Calculated properties

the gas-phase protolysis Al(CH3O)(CH3)2 + CH3OH → Al(CH3O)2(CH3) + CH4 by PW6B95-D3(BJ)//ωB97X-D3(BJ) → enthalpy of reaction at 298 K -139.8 kJ mol⁻¹
Mg-substituted AlSb (F-43m, 3.12% Mg occupancy on the Al site, 5.4×10²⁰ cm⁻³), ordered neutral dopants, r2SCAN+rVV10 lattice parameters of the pristine host, spin-orbit coupling neglected by HSE06 on r2SCAN geometries (remark: this method missed its lab check) → hole Drude effective mass 0.425 m₀, bare plasma frequency ω_p 1.32 eV
GaP, phosphorus vacancy, total magnetic moment 1 μB for q = +2 and 0 μB for q = +1 by DD-r2SCAN + one-dimensional multiphonon theory with HSE06 coupling (remark: one charge is never the lowest (negative U); such values missed their lab check badly, and real capture can be far faster) → direct NMP hole capture cross section, 300 K, charge state +1 7.4e-19 cm²
ordered AlSb0.75As0.25 in P-43m, No. 215, aluminum-site manganese, chemically ordered alloy by HSE06 (remark: not converged with the cell's size; spin-orbit coupling matters here, and is left out; less sure for a partly filled d or f shell; this method missed its lab check) → (1-/0) acceptor level above the valence band 0.15 eV, (1-/0) acceptor level below the conduction band 1.27 eV
gaseous RhH(PF3)4, name: hydridotetrakis(trifluorophosphine)rhodium by binary-encounter-Bethe (BEB) theory on G0W0 levels//ωB97X-D3(BJ) (remark: not checked against measurements) → electron-impact TICS at 10 eV 0.124 Å², electron-impact TICS at 12 eV 0.632 Å², electron-impact TICS at 15 eV 1.93 Å², electron-impact TICS at 20 eV 5.66 Å², electron-impact TICS at 30 eV 14.5 Å², electron-impact TICS at 50 eV 23.9 Å²
reaction AlH3(N(CH3)3)* → AlH2(N(CH3)3)* + H* on Al-terminated RuAl(100) precovered with 1.9 chd per nm², 1.61 nm² cell, chd: 1,3-cyclohexadiene by RPBE//rev-vdW-DF2 (remark: the clean surface's cell may differ in width) → difference in gas-referenced transition-state energy between the covered and clean surfaces (covered − clean) 0.05 eV
bare Ir(111), W atom (in F5W; bonded to 5 F, and to Ir of the surface) of the adsorbed product of the step WF6 → WF5* + F*, coverage 0.98 per nm² by PBEsol ΔSCF on r2SCAN+rVV10 geometries (remark: its lab check passed, but had no case like this; its calibration, in a metal, may not carry over; the product may have lower forms; less sure for a transition metal in a compound) → W 4f7/2 core-level binding energy (CLBE, Fermi-level reference, aligned to one measured peak) 33.97 eV
the gas-phase protolysis Ga(C2H5)F2 + HF → GaF3 + C2H6 by ωB97M-V//ωB97X-D3(BJ) → Eckart-barrier tunneling enhancement factor at the highest saddle point at 100 °C 2.6, Eckart-barrier tunneling enhancement factor at the highest saddle point at 200 °C 1.8, Eckart-barrier tunneling enhancement factor at the highest saddle point at 300 °C 1.5, Eckart-barrier tunneling enhancement factor at the highest saddle point at 400 °C 1.3
clean h-La2O3(0001) surface, O atom (in CHO2; bonded to C, and to 2 La of the surface) of reacted HCOOH (split into CHO2 (on La) and H (on O)), areal coverage of 0.83 per square nanometer by r2SCAN on r2SCAN+rVV10 geometries (remark: other products may be lower) → Bader effective charge of oxygen in the ground state -1.29 e
non-crystalline In–Ga–Zn oxide with [In]:[Ga]:[Zn] = 2:1:1, O atom (bonded to 1 Ga and 2 Zn; 3.57 Å from the defect) at interstitial H (charge -1; as a hydroxyl; nearest metals Zn at 2.4 Å, Zn at 2.4 Å, Ga at 2.8 Å, In at 2.9 Å and Ga at 3.0 Å) by r²SCAN (remark: not checked against measurements; a learned potential made the glass; it may ionize in a larger cell; metals trap two of the electrons, and in HSE06 such forms are almost never as stable as charge +1; without the cell's charged background, about 0.2 eV higher per unit of positive charge; with the core hole its sign may differ) → O 1s BE shift (initial state only) vs. mean O BE of the defect-free film -0.48 eV, initial-state ΔBE(O 1s) vs. the same atom without the defect -0.14 eV
clean β-Si3N4(0001) slab, band of the C-H stretch of CH3 bonded to Si (the higher in wavenumber of 2 such; one mode per cell) at the reacting site after the step SiMe3(NMe2) → SiMe3* + NMe2*, 1.5 nm² supercell by r2SCAN+rVV10 (remark: the product may have lower forms) → average bond length for the stretching mode 1.089 Å, k_∥ (Cartesian, interatomic, along the bond) 31.2 eV/Å²
reaction Al(C2H5)2(EtCp)* → Al(C2H5)2* + (EtCp)* on Al-terminated NiAl(100) by r2SCAN+rVV10//rev-vdW-DF2 (remark: the same calculation in rev-vdW-DF2 missed its lab check) → transition-state energy relative to the gas-phase reactant -2.42 eV
the reaction AlH3(N(CH3)3)* → AlH2(N(CH3)3)* + H* on Ru(0001) precovered with 3.1 Me-amd per nm², 1.59 nm² cell, Me-amd: N,N'-dimethylacetamidinate by rev-vdW-DF2 → Al-H bond length in the transition state (breaking bond) 2.61 Å, magnitude of the imaginary vibrational wavenumber at the saddle point, slab kept rigid 420 1/cm, total net Bader charge of the adsorbed species in the TS geometry 0.79 e, zero-point energy contribution to the forward activation barrier -0.06 eV
non-crystalline In–Ga–Zn oxide with [In]:[Ga]:[Zn] = 3:1:1, In atom (bonded to 4 O; to 5 O without the defect; 2.31 Å from the defect) at an O vacancy (charge +2; the missing O was bonded to 3 In and 1 Zn; nearest metals Zn at 2.1 Å, In at 2.3 Å, In at 2.4 Å, In at 2.6 Å and Ga at 3.8 Å) by r²SCAN (remark: not checked against measurements; a learned potential made the glass; without the cell's charged background, about 0.2 eV higher per unit of positive charge; with the core hole its sign may differ) → In 1s BE shift (initial state only) vs. mean In BE of the defect-free film 0.42 eV, initial-state ΔBE(In 1s) vs. the same atom without the defect 0.53 eV
non-crystalline In–Ga–Zn oxide with [In]:[Ga]:[Zn] = 1:2:1, 36 Ga atoms, pristine structure from quench run 6 by LAK on r2SCAN geometries (remark: such values missed their lab check; a learned potential made the glass) → mean absolute C_Q(⁷¹Ga) (all sites) 17.7 MHz, mean absolute ⁷¹Ga C_Q of the 30 GaO4 sites 17.8 MHz, mean absolute ⁷¹Ga C_Q of the 6 GaO5 sites 17.1 MHz
heavily titanium-doped 3C-SiC (F-43m, doping concentration 1.5×10²¹ cm⁻³, 3.12% C-site substitution), neutral dopant in a 3m configuration, repeated periodically, cell clamped at the dopant-free r2SCAN lattice, SO coupling ignored by HSE06 on r2SCAN geometries (remark: not checked against measurements) → energy shift upon doping of the lowest component of the split valence band maximum -0.250 eV, spectral weight of the lowest sublevel of the split valence band edge 76 %, doping-induced shift of the second-lowest VBM-derived level 1.070 eV, Bloch spectral weight of the second level of the split VBM in order of increasing energy 13 %
free-standing HfO2 slab (parent phase: monoclinic P21/c, orientation: (001), cation layers: 6), bare 2×1 supercell of 53 Å² with 1 Mg substituting for Hf and 1 O vacancy, dopants in cation layer 2 from the surface by r2SCAN+rVV10 (remark: not checked against measurements; the k-mesh can miss a band edge) → depth of the valence band maximum below the vacuum level of the face near the dopants 7.96 eV, E_vac − E_VBM at the far surface 7.42 eV, electron affinity (E_vac − E_C), near-dopant face 3.78 eV, electron affinity χ on the far side of the film 3.24 eV, theoretical bandgap (counting any surface states) 4.18 eV
V_O near the orthorhombic HfO2(100)/amorphous SiO2 interface, interface 2, depth 5.9 Å into a-SiO2, 2 silicon neighbors by HSE06 (remark: one site in one model; a metastable level; this method missed its lab check) → Fermi energy, from the orthorhombic HfO2 VBM, at which charge states +2 and +1 are equally stable 2.35 eV, E_C − ε(+2/+1) for orthorhombic HfO2 3.68 eV, thermodynamic charge-state transition energy (+2/+1) measured from the valence band top of amorphous SiO2 2.86 eV, trap depth below the conduction band of amorphous SiO2, +2/+1 transition 4.61 eV, Fermi energy, from the orthorhombic HfO2 VBM, at which charge states +1 and 0 are equally stable 0.71 eV, E_C − ε(+1/0) for orthorhombic HfO2 5.32 eV
Nb in Im-3m, Ta-O pair (Ta on Nb's site and interstitial O), 108-site supercell by RPBE on rescaled r2SCAN geometries (remark: not checked against measurements) → binding energy E_b in the most energetically favorable arrangement identified (positive values indicate attraction) 0.052 eV
InF3 (01-12) surface, ligand transfer F* + HBr → Br* + HF, which hands Br to a top In atom (originally bonded to 6 F), surface unit cell of 1.17 nm² by transition-state theory on RPBE//r2SCAN+rVV10 (remark: r2SCAN+rVV10 missed its lab check on barriers) → log10 r (r in s⁻¹ per free site) from the gas phase at 1 Torr, 150 °C 0.0, log10 r (r in s⁻¹ per free site) from the gas phase at 1 Torr, 250 °C 0.6, log10 r (r in s⁻¹ per free site) from the gas phase at 1 Torr, 350 °C 0.9
perovskite SrZrO3 with 2 Sc substituting for Zr and 1 O vacancy per 8 formula units, cell relaxed to zero stress, most favorable configuration found, in space group Pm, pseudocubic coordinate system with a ≤ b ≤ c by r2SCAN+rVV10 (remark: not checked against measurements; includes local shifts around the defects) → site-averaged Zr polar displacement δ_a 0.000 Å, b component of the average Zr polar displacement 0.021 Å, avg. Zr polar shift ∥ c 0.016 Å, P_ion (formal charges) 2.1 μC cm⁻²
TiC in Fm-3m, No. 225, diffusion of interstitial chlorine, in its stable configuration Cl displaces C and occupies its site, at the highest-energy transition state for 3D diffusion, Cl coordinated by 4 Ti and 2 C, host C off its regular sites by r²SCAN → d_min(Cl-Ti) 2.08 Å, d_min(Cl-C) 2.59 Å, off-center displacement of Cl from the vacancy at the nearest ideal C site 1.51 Å, jump length λ of the chlorine atom 3.04 Å
ordered AlSb0.5As0.5 in P-4m2, No. 115, arsenic-site tellurium, chemically ordered alloy by r2SCAN+rVV10 with HSE06 band edges (remark: a further charge may be stable; this method missed its lab check) → highest stable charge state 1 e, lowest thermodynamically stable charge state 0.00 e
sapphire (Al2O3), complex formed by aluminum-site gallium and aluminum-site lanthanum, charge -2, atom: O with 2 Al at 1.77 to 1.86 Å and 1 La at 2.10 Å, 2.1 Å from the defect by r²SCAN → ground-state partial charge on oxygen from Bader analysis -1.53 e, change in O Bader charge relative to the perfect crystal 0.15 e